First-principles data

a free-standing (001) film of 6 cation layers cut from non-polar orthorhombic (Pbcn) Hf0.5Zr0.5O2 (indexed on a 5.0 × 5.7 × 5.2 Å cell, Hf and Zr in alternate planes, bare) was studied in r2SCAN+rVV10 (remark: not checked against measurements), where its surface stress along the cell's 4.95 Å edge (positive if tensile) equals 1.17 N/m, its surface stress perpendicular to the cell's 4.95 Å edge (positive if tensile) equals -1.58 N/m and its magnitude of the shear surface stress along the cell's 4.95 Å edge equals 0.01 N/m.